DFT results

At the HSE06+D3(BJ) level, orthorhombic C$_{3}$H$_{5}$I$_{5}$NNb in No. 33 shows a V/N of 22.6 Å3/atom.
According to r²SCAN+D3(BJ), monoclinic As$_{4}$Te$_{3}$S$_{3}$ in No. 8 ((001)-plane biaxial strain: +2.4%, cell clamped out of plane) (remark: doubtful) has an electron effective mass m* of 0.28 m0.
According to PBEsol+DMFT, Sn3VS3Se5 in P3m1 has a largest paramagnetic-state d-shell local moment at long times of 1.285 Bohr magnetons, a maximum instantaneous local moment of a d shell of 2.171 Bohr magnetons and a m*/m$_{band}$ of 1.797.
According to r²SCAN, cinnabar HgTe (uniaxial strain ε = -2.4% along [0001]) has an optical absorption threshold at 10 per micron of 1.905 eV, a reflectance R at λ = 589 nm of 50.29 %, a RI at 589 nm of 5.398, a k (589 nm) of 1.582, a RI at 193 nm of 1.092 and a k (193 nm) of 1.582. When unstrained HgTe (F-43m) is measured, the refractive index is 3.7.
At the PET-OMat-S (machine-learned potential) level, tetragonal B$_{4}$P$_{3}$As in No. 121 (uniaxial strain ε = -2% along [001]) shows a V/N of 12.1 Å3/atom.
According to r²SCAN, orthorhombic SiPdGe in No. 62 has a formation energy per atom of -0.11 eV/atom.
At the MACE-MPA-0 (machine-learned potential) level, rhombohedral Ag$_{4}$Co$_{3}$IrTe$_{8}$ (silver cobalt iridium telluride) in No. 166 shows a V/N of 25.6 Å3/atom.
According to PBEsol, VMo8 in I4/mmm (+0.8% biaxial strain in the (001) plane) has a computed electronic band gap of 0.00 eV.
According to DSH, AlBN2 in R3m has a computed electronic band gap of 5.19 eV.
At the PBEsol level, tetragonal CoIn$_{2}$Ni$_{9}$ intermetallic in No. 123 shows a magnetic moment per atom of 0.43 μB per atom.
According to B1WC, hexagonal RbLiMoO$_{4}$ (rubidium lithium molybdenum oxide) in No. 173 has a computed direct band gap of 6.126 eV.
At the PBEsol level, cubic Rb$_{3}$TaTe$_{4}$ (rubidium tantalum telluride) in No. 217 (ε$_{biax}$ = +2.4% in the (001) plane) shows an electron effective mass m* of 0.78 m0.